## Mg2SeI2 (space group Ibam)
DFT-r2SCAN results
ρ: 3.90 g/cm3
E_compound − E_competing phases: 109 meV/atom
E_coh per atom: 2.91 eV per atom

## Gd2IrTl2 (space group Pn-3m)
DFT-r2SCAN results
shear modulus: 19 GPa
tensile modulus: 51 GPa

## CaBe5N4 (calcium beryllium nitride) (space group #82)
DFT-r2SCAN results
heat of formation: -1.14 eV per atom

## SrP2N4 (space group C2)
DFT-r2SCAN results
heat of formation: -1.02 eV per atom